crystal	symmetry	theory	result
orthorhombic Au1 Li1 Te2 Tl2	Ibam	r2SCAN+rVV10	V$_{zz}$(Te) 21.8 ×10²¹ V/m²; EFG asymmetry parameter η at the Te site 0.99
monoclinic Ag2 Cl4 I1	C2/m	r2SCAN+rVV10	V$_{zz}$(I) 157 ×10²¹ V/m²; EFG asymmetry parameter η at the I site 0.23; magnitude of C$_Q$(I) 2608 MHz; highest pure quadrupole resonance frequency of iodine 774 MHz